Simulation summary

| Formula | Space group | Functional | Shear modulus μ [GPa] | Elastic modulus [GPa] |
|---|---|---|---|---|
| Li4Ni2Fe5O12 | P2_1, no. 4 | r²SCAN+U | 83 | 209 |
| Cd3BeSe4 | P-43m, no. 215 | r2SCAN meta-GGA | 21 | 56 |
| Hf3NiSi3 | C2/m | r2SCAN meta-GGA | 100 | 252 |
| Ni5Si2 | Cccm, no. 66 | r2SCAN meta-GGA | 62 | 170 |
| Pt6CuGa | Fm-3m, no. 225 | r2SCAN meta-GGA | 69 | 189 |
| Y2Zr5Ir3 | Cmc2_1, no. 36 | r2SCAN meta-GGA | 36 | 96 |
| Au7Zn | Fm-3m, no. 225 | r2SCAN meta-GGA | 16 | 45 |
| Ba4RuO6 | R-3c, no. 167 | r2SCAN meta-GGA | 41 | 105 |
| VFe3Si2 | P-3m1 | r2SCAN meta-GGA | 143 | 357 |
| Sc3HfSi8 | Pmm2, no. 25 | DFT-LDA | 93 | 219 |
| HfP | P-6m2, no. 187 | r²SCAN+rVV10 | 98 | 241 |
| Fe6Ga2C | P4/mmm, no. 123 | r2SCAN meta-GGA | 64 | 170 |